First-principles data

- GaAl3As3Sb(010) surface (space group Cm, No. 8), 6.1 Å film: PBE+D3(BJ) (remark: doubtful: it includes the strain energy of another functional's geometry) surface formation energy 0.92 J/m²
- C38-type MnAlGe(100) surface, 5.8 Å film: optB86b-vdW (remark: doubtful: it includes the strain energy of another functional's geometry) surface formation energy 1.70 J/m²
- Si3CGe2(100) surface (space group I-4m2, No. 119), 9.1 Å film: PBE (remark: doubtful: it includes the strain energy of another functional's geometry) surface formation energy 0.83 J/m²
- Fe5Co(010) surface (space group Cmmm, No. 65), 6.0 Å film: PET-OMat-S (machine-learned potential) surface formation energy 2.55 J/m²
- PdP2(100) surface (space group C2/c, No. 15), 5.9 Å film: PBE surface formation energy 0.81 J/m²
- PtCu2(100) surface (space group C2/m, No. 12), 7.9 Å film: PBE surface formation energy 1.75 J/m²
- rock-salt ScN (space group Fm-3m), (001) surface, 20.1 Å film: PET-OMAD-S (machine-learned potential) surface formation energy 1.36 J/m²
- CuZn (space group R-3m), (10-10) surface, 4.5 Å film: PBEsol surface formation energy 1.32 J/m²
- tetragonal ZrO2(100) surface, 3.6 Å film: PBE (remark: doubtful: it includes the strain energy of another functional's geometry) surface formation energy 0.98 J/m²; vs measured: ZrO2 (tetragonal, P42/nmc): mean surface energy = 0.9 J/m² (nanostructure, surface enthalpy, nanocrystalline samples, area from XRD crystallite size, oxide melt solution calorimetry)
- θ-TaN(11-20) surface (space group P-6m2, No. 187), 5.9 Å film: PET-OMAD-S (machine-learned potential) surface formation energy 3.03 J/m²
- thortveitite-type Mg2As2O7(110) surface (space group C2/m, No. 12), 15.3 Å film: PET-OMat-S (machine-learned potential) surface formation energy 0.48 J/m²
- ordered Ta0.5Nb0.5P(100) surface (space group Imm2, No. 44), 6.7 Å film: PBEsol (remark: doubtful: it includes the strain energy of another functional's geometry) surface formation energy 2.98 J/m²
- ZrSiO4 (space group F-43m), (110) surface, 5.8 Å film: PBEsol surface formation energy 1.41 J/m²
- stishovite (SiO2), (110) surface, 12.0 Å film: PET-MAD-S 1.6 (machine-learned potential) surface formation energy 1.33 J/m²; vs measured: SiO2 (amorphous): mean surface energy = 0.259 J/m² (296 K, heat of solution)
- Si2N2O(010) surface (space group Cmc21, No. 36), 5.5 Å film: LDA surface formation energy 2.35 J/m²
- TiIrSi2(010) surface (space group P21/m, No. 11), 6.0 Å film: PET-MAD-S 1.6 (machine-learned potential) surface formation energy 1.54 J/m²